Crystal & Space group & Case & Theory & Remark & Result \\
\hline
orthorhombic MoFeAs₂ & No. 31 & (100) plane strained biaxially by -4.5% & DFT (PBE) & - & density of states within about 0.2 eV of the Fermi energy 0.616 states/eV per atom; near-EF spin polarization -57.14 %; highest spin magnetic moment among all atomic sites 1.777 μB; strain energy Es 49.83 meV/atom; mean in-plane stress σ∥ (positive = tensile) -9.687 GPa \\
monoclinic Ni₃CoGeSi₃ & No. 6 & - & DFT (PBE) & - & density of states within about 0.2 eV of the Fermi energy 0.288 states/eV per atom \\
MgAg6 & I4/mmm & +1% uniaxial strain along [100], other dimensions held & vdW-DF-cx & - & density of states within about 0.2 eV of the Fermi energy 0.283 states/eV per atom; strain energy Es 0.616 meV/atom; uniaxial stress (tension positive) 1.155 GPa \\
Sn3Ge3Si4 & Imm2 & +1.5% biaxial strain in the (001) plane & SCAN & - & density of states within about 0.2 eV of the Fermi energy 0.059 states/eV per atom \\
rhombohedral CoRuV₂Si₂ & No. 166 & (0001) plane strained biaxially by -1% & DFT (PBEsol) & - & density of states within about 0.2 eV of the Fermi energy 0.924 states/eV per atom; strain energy Es 1.692 meV/atom; mean in-plane stress σ∥ (positive = tensile) -1.986 GPa \\
Ag3Au3Sn2 & R-3m & on the lattice of Ag3Cu3Sn2 & DFT (PBE) & - & density of states within about 0.2 eV of the Fermi energy 0.218 states/eV per atom \\
monoclinic Co₂Fe & No. 12 & (001) plane strained biaxially by +3%, remaining dimensions unchanged & DFT (PBEsol) & - & density of states within about 0.2 eV of the Fermi energy 0.998 states/eV per atom; near-EF spin polarization -67.32 %; highest spin magnetic moment among all atomic sites 2.579 μB; strain energy Es 26.98 meV/atom; mean in-plane stress σ∥ (positive = tensile) 12.69 GPa \\
Nb4TaN5 & P-6m2 & +2% uniaxial strain along [0001] & DFT (PBE) & - & density of states within about 0.2 eV of the Fermi energy 0.081 states/eV per atom \\
rhombohedral Bi₂W₃Zr₃ & No. 155 & - & DFT (PBE) & - & density of states within about 0.2 eV of the Fermi energy 0.493 states/eV per atom \\
MoReS6 & P4/m & at 8 GPa & r2SCAN+SOC & - & density of states within about 0.2 eV of the Fermi energy 0.316 states/eV per atom \\
tetragonal InCo₂Zr₂ & No. 127 & - & DFT (PBEsol) & - & density of states within about 0.2 eV of the Fermi energy 0.930 states/eV per atom \\
LuTe & P63/mmc & - & DFT (PBE) & - & density of states within about 0.2 eV of the Fermi energy 0.830 states/eV per atom; average vF 3.874 10⁵ m/s \\
orthorhombic VTiTa₂C₄ & No. 47 & - & LAK & - & density of states within about 0.2 eV of the Fermi energy 0.347 states/eV per atom \\
Nb₂CAs MAX phase & No. 194 & - & DFT (LDA) & - & density of states within about 0.2 eV of the Fermi energy 0.355 states/eV per atom \\
AgIn & P3m1 & +0.8% uniaxial strain along [0001] & DFT (LDA) & doubtful & density of states within about 0.2 eV of the Fermi energy 0.333 states/eV per atom \\
orthorhombic AlIrPtAs & No. 31 & - & DFT (PBEsol) & - & density of states within about 0.2 eV of the Fermi energy 0.250 states/eV per atom \\
hexagonal AuCoMn₂Ge₂ & No. 187 & - & DFT (PBE) & not the ground state & density of states within about 0.2 eV of the Fermi energy 0.793 states/eV per atom; near-EF spin polarization -23.80 %; highest spin magnetic moment among all atomic sites 3.058 μB \\
trigonal Co₂NCl & No. 156 & - & DFT (PBEsol) & - & density of states within about 0.2 eV of the Fermi energy 0.979 states/eV per atom; average vF 1.459 10⁵ m/s; near-EF spin polarization -37.63 %; highest spin magnetic moment among all atomic sites 1.601 μB \\
Mn3FeP4 & Pm & +1.5% biaxial strain in the (010) plane, other dimensions held & DFT (PBE) & - & density of states within about 0.2 eV of the Fermi energy 0.613 states/eV per atom; near-EF spin polarization -51.52 %; highest spin magnetic moment among all atomic sites 1.571 μB; mean in-plane stress σ∥ (positive = tensile) 6.900 GPa \\
tetragonal Sn₂PtFeLa & No. 119 & - & RPBE & - & density of states within about 0.2 eV of the Fermi energy 0.901 states/eV per atom; near-EF spin polarization -46.33 %; highest spin magnetic moment among all atomic sites 2.645 μB \\
rhombohedral ordered Hf₀.₅Zr₀.₅N & No. 166 & - & WC & - & density of states within about 0.2 eV of the Fermi energy 0.310 states/eV per atom; average vF 8.679 10⁵ m/s \\
CoPt2Si6 & I4/mmm & +2.25% shear strain between [100] and [001] & DFT (PBE) & - & density of states within about 0.2 eV of the Fermi energy 0.170 states/eV per atom; strain energy Es 1.172 meV/atom; stress in shear 1.129 GPa \\
trigonal Ag₂LiH₆ & No. 150 & - & DFT (PBEsol) & - & density of states within about 0.2 eV of the Fermi energy 0.112 states/eV per atom \\
AuCdSb & F-43m & +2.4% uniaxial strain along [001] & PW91 & - & density of states within about 0.2 eV of the Fermi energy 0.310 states/eV per atom; average vF 8.735 10⁵ m/s \\
cubic Ag₂ZnGe & No. 225 & at the lattice parameters of LiAg₂Ge & SCAN & - & density of states within about 0.2 eV of the Fermi energy 0.290 states/eV per atom; average vF 9.283 10⁵ m/s \\
trigonal Cu₃MgS₂Se₂ & No. 156 & - & DFT (PBE) & - & density of states within about 0.2 eV of the Fermi energy 0.803 states/eV per atom \\
cubic Cd₃Nb & No. 221 & - & LDA (VWN) & - & density of states within about 0.2 eV of the Fermi energy 0.411 states/eV per atom; average vF 4.867 10⁵ m/s \\
rhombohedral ordered In₀.₈Ga₀.₂Sb & No. 160 & - & DFT (PBEsol) & doubtful & density of states within about 0.2 eV of the Fermi energy 0.027 states/eV per atom \\
L12 AuPd₃ & - & - & DFT (LDA) & - & density of states within about 0.2 eV of the Fermi energy 1.194 states/eV per atom; average vF 3.070 10⁵ m/s \\
orthorhombic NiAg₂Co & No. 25 & at 12 GPa & SCAN & - & density of states within about 0.2 eV of the Fermi energy 0.659 states/eV per atom; near-EF spin polarization -53.66 %; highest spin magnetic moment among all atomic sites 2.019 μB \\
YB2 & P6/mmm & on the lattice of ScB2 & DFT (LDA) & - & density of states within about 0.2 eV of the Fermi energy 0.408 states/eV per atom; average vF 5.255 10⁵ m/s \\
hexagonal Ga₂BeP₂S & No. 187 & - & revTPSS & - & density of states within about 0.2 eV of the Fermi energy 0.148 states/eV per atom \\